DFT results

MgNi2O3 (#71) / PBEsol / net magnetic moment 0.62 μB/atom
MoMnIrGe (#216) / r2SCAN (remark: doubtful) / net magnetic moment 0.52 μB/atom